formula & case & functional & remark & core-level C 1s binding energy (from the vacuum level of the adsorbate-free surface, calibrated to one measured line) [eV] \\
\hline
a-SiO2 with OH coverage of 4.1 nm⁻² & C atom (in a molecule with no bond to the surface; bonded to 3 F and C; one of 2 alike) of intact adsorbed hexafluoroacetylacetone (enol), at a coverage of 0.69/nm² & r2SCAN ΔSCF on r2SCAN+rVV10 geometries & its lab check passed, but had no case like this; one small patch, and a learned potential made the glass; the surface is metastable, as it has a lower form & 298.40 \\